Simulation summary

When MgPdIn [P4/mbm] is calculated with r2SCAN+rVV10, the average volume per atom is 19.4 A^3/atom.